Simulation summary

DFT (PBEsol) run on PdNi [P-3m1, No. 164] finished: isotropic aggregate V_P = 5.157 km/s, transverse acoustic velocity v_T in polycrystalline form = 2.354 km/s, Debye temperature Θ_D from the average sound velocity = 338.3 K
MACE-MPA-0 (machine-learned potential) run on RuRhAl₂ [Fm-3m, No. 225] finished: isotropic aggregate V_P = 7.079 km/s, transverse acoustic velocity v_T in polycrystalline form = 4.183 km/s, Debye temperature Θ_D from the average sound velocity = 579.3 K
PET-MAD-S 1.6 (machine-learned potential) run on LiInPtSn [F-43m, No. 216] finished: isotropic aggregate V_P = 3.352 km/s, transverse acoustic velocity v_T in polycrystalline form = 1.298 km/s, Debye temperature Θ_D from the average sound velocity = 167.2 K
r2SCAN meta-GGA run on NaCl-type tin selenide finished: isotropic aggregate V_P = 4.022 km/s, transverse acoustic velocity v_T in polycrystalline form = 2.321 km/s, Debye temperature Θ_D from the average sound velocity = 255.4 K [experiment: SnSe (Pnma): longitudinal speed of sound 2730 m/s, or 2.73 km/s (ultrasonic pulse echo), transverse speed of sound 1250 m/s (ultrasonic pulse echo); SnSe (orthorhombic, Pnma): Debye temperature 210 K (80 K)]
PET-OMat-S (machine-learned potential) run on InFeO3 [Pm-3m] finished: isotropic aggregate V_P = 5.583 km/s, transverse acoustic velocity v_T in polycrystalline form = 2.696 km/s, Debye temperature Θ_D from the average sound velocity = 398.5 K
PET-OMat-S (machine-learned potential) run on bunsenite (nickel oxide) (remark: not the ground state) finished: isotropic aggregate V_P = 6.720 km/s, transverse acoustic velocity v_T in polycrystalline form = 3.698 km/s, Debye temperature Θ_D from the average sound velocity = 580.8 K [experiment: longitudinal speed of sound 6.6 km/s (293 K), transverse speed of sound 3.65 km/s (298 K), Debye temperature 579 K (298 K, from elastic constants, sound velocities)]
DFT-LDA run on MoO3 [Pm-3m], on the lattice of OsO3 finished: isotropic aggregate V_P = 9.949 km/s, transverse acoustic velocity v_T in polycrystalline form = 5.216 km/s, Debye temperature Θ_D from the average sound velocity = 744.6 K [experiment: unstrained MoO3 (Pnma): Debye temperature 340 K (calorimetric, specific heat)]